With GFN1-xTB (tight binding), we obtain for w-boron nitride (P6₃mc) (under an applied pressure of 5 GPa) a hole conductivity effective mass (directional harmonic mean) of 0.974 mₑ. With GFN1-xTB (tight binding), we obtain for cubic BAs (F-43m) (at 5 GPa) a hole conductivity effective mass (directional harmonic mean) of 0.203 mₑ. With WC, we obtain for K2NiF4-type caesium tetrachlorocadmate (I4/mmm) a hole conductivity effective mass (directional harmonic mean) of 0.779 mₑ. Calculations on cubic zinc monosulfide with rSCAN yield a hole conductivity effective mass (directional harmonic mean) of 0.398 mₑ. In experiments on it, the hole mass is 0.59 m_e (zincblende, 300 K).